First-principles data

O₃W (P6₃/mcm, no. 193)
functional: DFT-r2SCAN
mean net atomic charge of W from Bader analysis: 3.19 e
mean net atomic charge of O from Bader analysis: -1.06 e

C₅H₁₂N₂O (C2/c, no. 15)
functional: r2SCAN+rVV10 shifted to the HSE06 gap
refractive index n (λ → ∞): 1.61
ε_∞: 2.59
n(589 nm): 1.63
long-wavelength birefringence: 0.136
birefringence at a wavelength of 589 nm: 0.147
constringence: 52

CuGe₂MnY (I-4m2, no. 119)
functional: DFT-r2SCAN
reflectivity (450 nm): 43 %
reflectivity (550 nm): 46 %
reflectivity (633 nm): 48 %
reflectivity (650 nm): 49 %

MgNZr₃ (Pmmm, no. 47)
functional: DFT-r2SCAN
EFG V_zz (Mg): 1.59 ×10²¹ V/m²
magnesium electric field gradient (EFG) asymmetry parameter: 0.32
size of the Mg NMR quadrupolar coupling C_Q: 7.63 MHz
highest nuclear quadrupole resonance frequency of magnesium: 2.24 MHz
EFG V_zz (N): -1.89 ×10²¹ V/m²
nitrogen electric field gradient (EFG) asymmetry parameter: 0.32

Na3ScNp2Se6 (C2/m)
functional: r2SCAN+rVV10
calculated E_gap: 0.50 eV

LiBC4O8 (Pnma)
functional: DFT-r2SCAN
band-gap shift per unit pressure: -4.1 meV/GPa
calculated bandgap volume deformation potential α_V: 0.08 eV
calculated slope of the minimum direct gap vs. ln(V/V_0): 0.15 eV
bulk modulus B: 18.7 GPa

ScNi3Ge2 (P63/mmc)
functional: DFT-r2SCAN
reflectivity (450 nm): 47 %
reflectivity (550 nm): 47 %
reflectivity (633 nm): 53 %
reflectivity (650 nm): 55 %

MoS₂SeTeW (P3m1, no. 156)
functional: r2SCAN+rVV10
formation energy per atom: -0.65 eV atom⁻¹